Computed values

When yuanjiangite (AuSn) (uniaxial [1-100] strain of +2%) is calculated with r²SCAN, the density of states N(E) averaged over approximately EF ± 0.2 eV is 0.321 states/eV per atom, the Fermi-surface average of vF is 11.83 10⁵ m/s, the strain energy is 1.574 meV atom⁻¹ and the tension-positive uniaxial stress is 1.026 GPa.
We ran PET-OMAD-S (machine-learned potential) on gallium(III) selenide [I41md] ((001) plane strained biaxially by +2.4%, remaining dimensions unchanged) and found that its strain energy is 6.889 meV atom⁻¹ and its mean in-plane stress (negative in compression) is 1.581 GPa.
We ran GGA-PBEsol on B3PAsSb [P3m1] and found that its bulk modulus is 132 GPa.
When TiNiCo4 [F-43m] is calculated with GGA-PBEsol, the cell volume per atom is 11.4 Å3/atom.
When V2AlZn2 [P1] is calculated with r²SCAN, the density of states N(E) averaged over approximately EF ± 0.4 eV is 0.659 states/eV per atom and the max. Γ phonon freq. (computed cell) is 348.3 cm⁻¹.
When NaLi2Sb [Fm-3m] is calculated with HSE12, the calculated minimum direct band gap is 2.743 eV.
We ran PET-OMat-S (machine-learned potential) on RhNi3 [I4/mmm] and found that its elastic constant C44 is 126.8 GPa, its VRH Poisson's ratio is 0.302, its isotropic aggregate VP is 5.706 km s⁻¹, its transverse elastic wave velocity in the polycrystal is 3.038 km s⁻¹ and its Debye temperature derived from elastic moduli is 444.7 K.
We ran r²SCAN on VAl [R-3m] and found that its cell volume per atom is 14.4 Å3/atom.